Q: What does DFT-LDA give for SrCaIr3Rh [R3m] (remark: doubtful: it includes the strain energy of another functional's geometry)?
A: The energy of mixing from Sr2Ir3Rh and Ca2Ir3Rh in the R-3m structure is 10.28 meV/atom.